Simulation summary

At the PBE level, Ge1 O4 Sn1 in Cmmm, #65 ([100] axis strained uniaxially by -0.8%) shows a volume of 11 Å³/atom.
At the GFN1-xTB (tight binding) level, Si5 Sn3 in P4̄3m, #215 shows a volume of 26 Å³/atom.
According to LDA, BiGe2InTe5 in P3m1 has a volume of 29 Å³/atom.
At the PBEsol level, Pt2Ag2AlAs in P4mm shows a volume of 17 Å³/atom.
At the PBEsol level, O4 Si1 Ti1 in Cmmm, #65 shows a volume of 9 Å³/atom.
According to r²SCAN, Li1 Pt2 Zn1 in P4/mmm, #123 has a volume of 13 Å³/atom.
At the rVV10 level, Ga1 S1 Se1 Tl1 in P6̄m2, #187 ([112̄0] axis strained uniaxially by +1%) shows a volume of 27 Å³/atom.
According to PBE, ZrTi2N3 in Immm (+0.5% biaxial strain in the (010) plane) has a volume of 11 Å³/atom.